Simulation summary

We ran SevenNet-l3i5 (machine-learned potential) on a substitutional Pt atom (Pt(In)) in body-centered tetragonal In (substituted fraction x = 1/32) (remark: doubtful: it relaxed to a cell whose proportions differ from the given one's by over 8%) and found that its substitutional energy is -1.17 eV.
We ran r2SCAN+SOC on Sn replacing Mg (Sn(Mg)) in orthorhombic Mg3La4 [Cmmm, No. 65] (substituted fraction x = 1/12) (remark: doubtful: it includes the strain energy of another functional's geometry) and found that its substitutional energy is -1.81 eV.
When Ta substituting for Ca in orthorhombic CaZrO3 [Pnma] (1 in 8) is calculated with PET-OMat-S (machine-learned potential), the substitutional energy is 5.39 eV.
When Cl replacing Br (Cl(Br)) (2-fold site) in rhombohedral KBr3 [R-3m, No. 166] (substituted fraction x = 1/24) is calculated with vdW-DF3-opt2, the substitutional energy is 0.24 eV.
We ran OFR2 on Sc replacing Mo (Sc(Mo)) in trigonal MoN [P3m1, No. 156] (substituted fraction x = 1/18) (remark: doubtful: it includes the strain energy of another functional's geometry) and found that its substitutional energy is -3.49 eV.
When Al replacing Sn (Al(Sn)) (site 2 of 3) in orthorhombic Sn3Ge2 [F222, No. 22] (substituted fraction x = 1/18) is calculated with r2SCAN+SOC (remark: doubtful: it includes the strain energy of another functional's geometry), the substitutional energy is 0.04 eV.
We ran optPBE-vdW on Ta replacing Ti (Ta(Ti)) (next to 1 Al, 12 Fe and 3 Ti) in trigonal Ti3Fe8Al [P3m1, No. 156] (substituted fraction x = 1/9) (remark: doubtful: it includes the strain energy of another functional's geometry) and found that its substitutional energy is 0.27 eV.
When Cu replacing Al (Cu(Al)) (site 2 of 2) in D022 NbAl3 (substituted fraction x = 1/27) is calculated with AM05 (remark: doubtful: it includes the strain energy of another functional's geometry), the substitutional energy is 0.66 eV.
When Bi substituting for Ti in Ti2AlN [P63/mmc] (1 in 16) is calculated with PET-MAD-S 1.6 (machine-learned potential), the substitutional energy is 5.32 eV.
When Mn replacing Sn (Mn(Sn)) in hexagonal La5Sn3O [P6_3/mcm, No. 193] (substituted fraction x = 1/12) is calculated with HSE06 (remark: doubtful), the substitutional energy is 2.82 eV.
We ran mBEEF on Rb replacing Cs (Rb(Cs)) in tetragonal CsK2CoO2 [I4/mmm, No. 139] (substituted fraction x = 1/5) (remark: doubtful: it includes the strain energy of another functional's geometry) and found that its substitutional energy is 0.02 eV.
When Al substituting for Ni (next to 4 Fe and 8 Ni) in FePtPdNi5 [P4/mmm] (1 in 20) is calculated with PET-OMat-S (machine-learned potential), the substitutional energy is -1.35 eV.
When Ni substituting for Al (next to 9 Al and 3 Mo) in MoAl5 [R-3c] (1 in 40) is calculated with OFR2 (remark: doubtful: it includes the strain energy of another functional's geometry), the substitutional energy is -0.24 eV.
We ran LAK on Te replacing As (Te(As)) (site 2 of 4) in monoclinic Al5As4Sb [Cm, No. 8] (substituted fraction x = 1/20) (remark: doubtful: it includes the strain energy of another functional's geometry) and found that its substitutional energy is 1.64 eV.
We ran PBEsol on Br replacing Se (Br(Se)) (site 3 of 3) in triclinic Sc5TeSe5 [P-1, No. 2] (substituted fraction x = 1/15) and found that its substitutional energy is 0.63 eV.
When O replacing N (O(N)) in orthorhombic Zr3GaN [Cmcm, No. 63] (substituted fraction x = 1/6) is calculated with r2SCAN+D3(BJ), the substitutional energy is -1.63 eV.